Calculated properties

Calculations on CuCm3SnS7 (P6_3) with DFT (r2SCAN) yield a shortest Cu–S bond length of 2.22 angstrom, a shortest Sn–S bond length of 2.38 angstrom and a shortest Cm–S bond length of 2.77 angstrom. Calculations on Na2Ni(CO3)2 (R-3) with r2SCAN+U yield a shortest C–O bond length of 1.29 angstrom, a shortest Ni–O bond length of 2.07 angstrom and a shortest Na–O bond length of 2.29 angstrom. With r2SCAN+U, we obtain for BiCuNiO4 (Imma) a shortest Cu–O bond length of 2.02 angstrom, a shortest Ni–O bond length of 2.10 angstrom and a shortest Bi–O bond length of 2.13 angstrom. Calculations on CaPd2Al2 (P4/nmm) with DFT (r2SCAN) yield a shortest Pd–Al bond length of 2.48 angstrom and a shortest Ca–Pd bond length of 3.29 angstrom. Calculations on ZrFe2Pd8 (C2/m) with DFT (r2SCAN) yield a shortest Fe–Pd bond length of 2.60 angstrom and a shortest Zr–Pd bond length of 2.72 angstrom. Calculations on C21H15ClO (Cc) with r2SCAN+rVV10 yield a shortest C–H bond length of 1.08 angstrom, a shortest C–O bond length of 1.23 angstrom, a smallest carbon–carbon separation d_min of 1.35 angstrom and a shortest C–Cl bond length of 1.74 angstrom. With r2SCAN+rVV10, we obtain for CsTlIn2I8 (R-3) a shortest In–I bond length of 2.72 angstrom, a shortest Tl–I bond length of 3.46 angstrom and a shortest Cs–I bond length of 4.09 angstrom. Calculations on ScZrGe (P4/nmm) with DFT (r2SCAN) yield a shortest Sc–Ge bond length of 2.81 angstrom and a smallest zirconium–zirconium separation d_min of 2.88 angstrom.